Calculated properties

At the r2SCAN+rVV10 level, K2SSe2 in No. 36 shows a me* along a of 0.24 m_0, an electron effective mass along c of 0.66 m_0 and an effective electron mass in the b direction of 4.2 m_0.
At the DFT-r2SCAN level, CaGe2O6Zn in No. 15 shows a me* (9° from c*) of 0.35 m_0 and a conduction-band effective mass normal to that direction of 0.42 m_0.
At the DFT-r2SCAN level, BaSnSr in No. 62 shows a me* along a of 0.29 m_0, an electron effective mass along c of 0.31 m_0 and an effective electron mass in the b direction of 0.42 m_0.
According to r2SCAN+rVV10, Cs2H2S4Th in No. 2 has an effective mass of electrons at an angle of 3° to the crystallographic b axis of 0.56 m_0, an effective mass of electrons at an angle of 2° to the crystallographic a axis of 0.68 m_0 and an electron effective mass perpendicular to the ab plane of 16 m_0.
At the r2SCAN+rVV10 level, BBr2CsF4Pb in No. 115 shows an electron effective mass in the ab plane of 0.63 m_0 and an electron effective mass along c of 1.7 m_0.
At the r2SCAN+rVV10 level, C12H8Cl2FeN4 in No. 14 shows a me* along a of 1.6 m_0, an effective electron mass in the b direction of 5.4 m_0 and an electron effective mass perpendicular to the ab plane of 13 m_0.
At the DFT-r2SCAN level, Dy4B4O11F2 in C2/c shows an electron effective mass at 3° from the normal to the bc plane of 1.6 m_0, an effective electron mass in the b direction of 2.2 m_0 and an electron effective mass in a direction tilted 3 degrees from the c axis of 9.7 m_0.
According to r2SCAN+U+rVV10, Br6MnScTl in No. 163 has an electron effective mass in the ab plane of 4.1 m_0 and an electron effective mass along c of 4.7 m_0.
At the DFT-r2SCAN level, Cu2O7S2 in No. 15 shows an electron effective mass along c of 0.60 m_0, an effective electron mass in the b direction of 0.84 m_0 and an effective electron mass along a* of 0.90 m_0.
At the r2SCAN+rVV10 level, Ca2SnSe3 in Immm shows an effective electron mass in the b direction of 0.063 m_0, a me* along a of 1.2 m_0 and an electron effective mass along c of 1.9 m_0.
According to r2SCAN+U+rVV10, CrI6Ir in No. 5 has a me* at 6° from [101] of 1.1 m_0, an effective electron mass in the b direction of 3.3 m_0 and a me* at 7° from [10−1] of 13 m_0.
At the DFT-r2SCAN level, B5F3Ga6O15 in No. 176 shows an electron effective mass in the ab plane of 0.48 m_0 and an electron effective mass along c of 0.44 m_0.
At the r2SCAN+rVV10 level, In2TaCl6 in I4/mmm shows an electron effective mass in the ab plane of 2.0 m_0 and an electron effective mass along c of 1.5 m_0.
At the r2SCAN+rVV10 level, BNO10Pb6 in No. 59 shows an effective electron mass in the b direction of 0.89 m_0, an electron effective mass along c of 2.5 m_0 and a me* along a of 3.6 m_0.
At the DFT-r2SCAN level, BiF6HgNa in No. 143 shows an electron effective mass in the ab plane of 5.8 m_0 and an electron effective mass along c of 1.3 m_0.
At the DFT-r2SCAN level, CaFe4Si6 in I-42m shows an electron effective mass in the ab plane of 2.8 m_0 and an electron effective mass along c of 1.3 m_0.
According to r2SCAN+rVV10, Cs2Np2S6Zn in No. 12 has an effective electron mass in the b direction of 3.9 m_0 and a me* along a of 11 m_0.
At the DFT-r2SCAN level, O2Zr in No. 125 shows an electron effective mass in the ab plane of 1.6 m_0 and an electron effective mass along c of 1.1 m_0.
According to r2SCAN+rVV10, RbCrP2Se6S in C2 has an electron effective mass at 2° from the normal to the bc plane of 1.7 m_0, an effective electron mass in the b direction of 1.8 m_0 and an electron effective mass in a direction tilted 2 degrees from the c axis of 3.4 m_0.
According to r2SCAN+rVV10, Cs3Sm2AcSe6 in C2/m has an effective electron mass in the b direction of 0.46 m_0, an electron effective mass at 8° from the normal to the bc plane of 0.48 m_0 and an electron effective mass in a direction tilted 8 degrees from the c axis of 0.61 m_0.
According to r2SCAN+rVV10, Br4Ce3LaO4 in No. 38 has a me* along a of 1.6 m_0, an effective electron mass in the b direction of 1.8 m_0 and an electron effective mass along c of 6.7 m_0.
According to r2SCAN+rVV10, H14N4O8S2 in No. 2 has a me* at 21° from [101] of 0.52 m_0, a me* at 9° from [11−1] of 0.54 m_0 and a me* at 28° from the (010) plane normal of 0.72 m_0.
At the DFT-r2SCAN level, CrCuHfS4 in No. 74 shows an effective electron mass in the b direction of 0.25 m_0, a me* along a of 0.35 m_0 and an electron effective mass along c of 0.74 m_0.
At the r2SCAN+U level, Cr(SO4)2 in P1 shows a me* at 2° from [110] of 5.3 m_0, a me* at 12° from [1−1−1] of 25 m_0 and a me* (17° from c*) of 39 m_0.
At the r2SCAN+rVV10 level, BeCl4CsRb in No. 11 shows a me* along [10−1] of 0.41 m_0, an effective electron mass in the b direction of 0.41 m_0 and a me* at 25° from [101] of 0.43 m_0.
At the r2SCAN+rVV10 level, S3Y2 in No. 12 shows a me* along [101] of 0.35 m_0, an effective electron mass in the b direction of 0.40 m_0 and a me* along [10−1] of 0.90 m_0.
At the r2SCAN+rVV10 level, C15H9BrN2O in No. 2 shows a me* at 16° from [110] of 3.2 m_0, a me* (17° from c*) of 7.9 m_0 and a me* at 16° from [1−10] of 32 m_0.
At the r2SCAN+rVV10 level, C3H8N2O in No. 14 shows an electron effective mass in a direction tilted 11 degrees from the c axis of 0.98 m_0, an electron effective mass at 11° from the normal to the bc plane of 3.1 m_0 and an effective electron mass in the b direction of 3.5 m_0.
According to r2SCAN+rVV10, As2Fr4Zn in No. 166 has an electron effective mass in the ab plane of 0.22 m_0 and an electron effective mass along c of 0.23 m_0.
According to DFT-r2SCAN, BaBeN3U in No. 11 has an effective electron mass in the b direction of 0.64 m_0, an electron effective mass at 5° from the normal to the bc plane of 0.85 m_0 and an electron effective mass in a direction tilted 5 degrees from the c axis of 1.0 m_0.
At the r2SCAN+rVV10 level, AsCd4P2Rb in No. 166 shows an electron effective mass in the ab plane of 0.042 m_0 and an electron effective mass along c of 0.23 m_0.
According to r2SCAN+rVV10, AgBa2P in No. 166 has an electron effective mass in the ab plane of 0.35 m_0 and an electron effective mass along c of 0.41 m_0.